Computed values

[DFT (r2SCAN)] Y2NiAg [No. 11]: theoretical band-gap energy = 0.00 eV
[r2SCAN+U+rVV10] Cs3NaCr2Br9 [No. 164]: cell volume per atom = 30.8 Å3/atom
[DFT (r2SCAN)] In7Sn5 [Pmm2]: R(450 nm) = 88 %, R(550 nm) = 88 %, R(633 nm) = 87 %, R(650 nm) = 87 %
[r2SCAN+rVV10] Ba3Au2Zn2Sb4 [No. 164]: dip position in the reflection spectrum = 400 nm, reflectivity at the dip wavelength = 39 %
[r2SCAN+rVV10] (C4N2S6F4)(AsF6)2 [P-1]: N quadrupolar coupling magnitude = 3.65 MHz, highest zero-field quadrupole resonance frequency of the N nuclei = 3.02 MHz
[r2SCAN+rVV10] FrN4 [No. 191]: spontaneous magnetization = 0.11 T, P(E_F) = 86 %
[DFT (r2SCAN)] BaRh4Si4 [No. 87]: Ba-site V_zz = 7.15 ×10²¹ V/m², barium electric field gradient (EFG) asymmetry parameter = 0.00, Ba quadrupolar coupling magnitude = 40.8 MHz, highest zero-field quadrupole resonance frequency of the Ba nuclei = 20.4 MHz, Rh-site V_zz = 4.33 ×10²¹ V/m², rhodium electric field gradient (EFG) asymmetry parameter = 0.28
[r2SCAN+U+rVV10] MgCo2Mn4O12 [C2] (remark: elastically unstable): elastic stiffness constant C46 = 0.1 GPa